Computed values

| compound | space group | method | result |
|---|---|---|---|
| Ca$_2$FN | Fd$\bar{3}$m | DFT-r2SCAN | density 3.070 g/cc; ⟨d$_{NN}$⟩ 2.435 Å; lattice parameter along the a axis 9.930 Å; average bond length from Ca to its 6 closest atoms 2.487 Å |
| MoRu2Si | P4/mmm | DFT-r2SCAN | lattice parameter along the a axis 2.861 Å; cell length c 6.554 Å; density 10.09 g/cc; ⟨d$_{NN}$⟩ 2.544 Å; average bond length from Ru to its 13 closest atoms 2.706 Å |
| Ir$_2$Mo | Cmcm | DFT-PBEsol | heat of formation -0.32 eV atom⁻¹ |
| MgS$_2$Se$_2$Zn$_3$ | R3m | DFT-HSE06 | volume 22.2 Å3/atom |